Calculated properties

one-shot HSE06 on r²SCAN+rVV10 orbitals and geometries gives an unsupported (110) slab of rutile TiO2 (space group P42/mnm) containing 4 cation layers ((2×1) surface cell of 38 Å², 1 NH3 adsorbed per side) (remark: not checked against measurements; these methods wrongly put other TiO2 phases below rutile) an energy with respect to bulk rutile (P42/mnm) and gas-phase NH3 at 0 K of 27.5 meV per cation.